## hydroxyl-terminated monoclinic HfO2(-111) with 2.3 terminal and 2.3 bridged OH per nm², band of the bend of OH bonded to Hf and Ru (mixed with the antisymmetric Ru-C stretch of CH bonded to two C and Ru; the lower in wavenumber of 2 such; one mode per cell) at the reacting site after the step O-H* + Ru(EtCp)(dmpd) → O-Ru(EtCp)* + Hdmpd (dmpd = 2,4-dimethylpentadienyl), cell area 1.3 nm²
DFT (PBEsol) results
remark: not checked against measurements; the product may have lower forms
infrared intensity (per cell, field normal to the surface): 8.5 km/mol

## an O vacancy near the interface of Al2O3 on In-terminated InP(001), 4.6 Å into the amorphous Al2O3 from interface 1, the upper cation-terminated (001) face of InP against Al2O3, at a site bonded to 3 Al
hybrid DFT (HSE06) results
remark: one site in one model; one charge is only metastable; a charge may be bound only by the small cell; a lower structure may be missing; this method missed its lab check; includes rebonding
vertical level above valence band of InP (charge +1 to +2): 0.36 eV
relaxation energy after the vertical transition (charge +1 to +2): 2.46 eV
mass-weighted displacement ΔQ between the charge states (+2/+1): 9.8 amu^½ Å

## polar o-ZrO2 with 6.25% of the cations replaced by Ba and 3.12% of the O sites left vacant as compensation, biaxially strained (-2%) (111) film, single Zr30Ba2O62 SQS, coherent polarization reversal, O-crossing path through Pbcm (cation planes traversed)
DFT (PBEsol) results
remark: not checked against measurements
switching barrier: 100.2 meV per formula unit
energy of the reversed state relative to the start, with the dopants left in place: -3.5 meV per formula unit
spontaneous polarization (half the charge switched along c): 58.8 μC/cm²

## gaseous SiH3(iBu), name: isobutylsilane
G0W0@ωB97X-D3(BJ)//ωB97X-D3(BJ) results
binding energy of occupied level 7 (counted from the highest, with levels of like energy grouped): 14.6 eV
binding energy of occupied level 8 (counted from the highest, with levels of like energy grouped): 15.2 eV
binding energy of occupied level 9 (counted from the highest, with levels of like energy grouped): 15.9 eV
binding energy of occupied level 10 (counted from the highest, with levels of like energy grouped): 17.6 eV
binding energy of occupied level 11 (counted from the highest, with levels of like energy grouped): 19.0 eV

## amorphous In-Ga-Zn oxide (In:Ga:Zn = 5:1:6), Zn atom (bonded to 5 O at 2.02 to 2.13 Å), defect-free, quenched sample 7
DFT (r2SCAN) results
remark: such values missed their lab check; a learned potential made the glass
quadrupole coupling C_Q of ⁶⁷Zn: 23.2 MHz
field-gradient asymmetry η: 0.28

## reaction Ni(acac)2* → Ni(acac)* + acac* on Ni/Si-terminated NiSi(111) precovered with 5.2 Cl per nm², 1.54 nm² cell, acac: acetylacetonate
harmonic transition-state theory on rev-vdW-DF2 results
remark: this method missed its lab check on clean surfaces' barriers; the layer rearranges into a higher form than its reference, and a lower one may exist; the search may have missed a lower arrangement of the layer; a lower path may have been missed; any barrier to entering the layer is left out; the saddle is mainly another motion than the bond's breaking; may be too fast, as any rise to the separated fragments isn't counted; DFT didn't follow the whole path
log10 of the reaction probability per collision from the gas (300 °C, if the layer doesn't block it): -0.7

## Zn on Al's site near the interface of amorphous Al2O3 on amorphous InGa3Zn2O8, 2.0 Å into the amorphous Al2O3 from interface 2, at a site bonded to 4 O, Fermi level at the VBM of amorphous InGa3Zn2O8, against hcp Zn and fcc Al
hybrid DFT (HSE06) results
remark: one site in one model; not converged with the cell's size; a hybrid's energy for a metal is a doubtful reference; not checked against measurements
formation energy (charge +1): 3.83 eV

## Si(100)-(2×1), with one H on each dimer atom, reaction Si-H* + InCp → Si-In* + CpH (ligand exchange on a hydrogen-ended surface), 1.18 nm² cell
r²SCAN+rVV10 results
remark: not checked against measurements
activation barrier (from the adsorbed state): 1.21 eV
transition-state energy (relative to the separated reactants): 0.88 eV
reverse barrier (from the adsorbed products): 0.60 eV
overall barrier (largest rise from any state to a later one, desorption included): 1.21 eV